Computed values

Y3Ag4InS8 (R-3m)
functional: r²SCAN+rVV10
elastic constant (C11): 130 GPa
elastic constant (C12): 60.1 GPa
elastic constant (C13): 55.3 GPa
elastic constant (C33): 89.0 GPa
elastic constant (C44): 5.8 GPa
elastic constant (C14): -2.9 GPa

BaMg3Ag (P21/m)
functional: r²SCAN
colour CIELAB (L*): 86
colour CIELAB (a*): 0.00
colour CIELAB (b*): 1
colour CIELAB (C*): 1

Ge4 Mo3 Y2 (#62)
functional: r²SCAN
remark: metallic, and in good metals electrons carry most of the heat
bulk over shear modulus: 1.60
longitudinal sound speed: 5.87 km/s
transverse sound speed: 3.43 km/s
mean sound speed: 3.80 km/s
Debye temperature: 434 K
minimum lattice thermal conductivity: 1.0 W/(m K)

Cu3 Ge5 Sr2 (#72)
functional: r²SCAN
mean Bader basin volume (Sr): 18.0 Å³
mean Bader basin volume (Cu): 16.0 Å³
mean Bader basin volume (Ge): 21.2 Å³

Au4 In2 Si1 (#11)
functional: r²SCAN
states at the Fermi level: 0.31 per eV per atom

Mg2Ir2Al (P4/mbm)
functional: r²SCAN
field gradient Vzz (Mg): 2.53 ×10²¹ V/m²
field gradient's asymmetry (Mg): 0.66
quadrupole coupling size (Mg): 12.2 MHz
highest NQR line (Mg): 3.41 MHz
field gradient Vzz (Al): 6.60 ×10²¹ V/m²
field gradient's asymmetry (Al): 0.00

Ga2 La5 Ni1 (#55)
functional: r²SCAN
reflectance (450 nm): 56 %
reflectance (550 nm): 59 %
reflectance (633 nm): 58 %
reflectance (650 nm): 58 %

In1 Mg1 Pd2 (#63)
functional: r²SCAN
colour CIELAB (L*): 80
colour CIELAB (a*): 8
colour CIELAB (b*): 23
colour CIELAB (C*): 25